Simulation summary

Q: What does WC give for the potassium lithium arsenide K2LiAs [No. 160] (constrained to the K2LiSb lattice)?
A: The calculated minimum direct band gap is 0.274 eV.

Task: estimate the DFT-r2SCAN result for the beryllium zinc selenide Be3ZnSe4 [No. 215] (pressurized to 5 GPa).
Answer: lowest optical-branch frequency at the BZ center (negative for an imaginary mode) 104.8 cm-1

Task: estimate the DFT-r2SCAN result for the Ba-Ca-Ag-Sn compound BaCaAg2Sn2 [No. 5].
Answer: density of states within about 0.4 eV of the Fermi energy 0.285 states/eV per atom, frequency of the highest optical mode at Γ in the computed cell 164.6 cm-1 and BaAgSn–CaAgSn mixing energy (Imm2 endmembers as reference) 13.19 meV atom⁻¹

Task: estimate the EAM (force field) result for Ti2AgAl3 [Cmmm] (+1.5% biaxial strain in the (010) plane) (remark: doubtful: it relaxed to a cell whose proportions differ from the given one's by over 8%).
Answer: V/N 17.6 Å^3/atom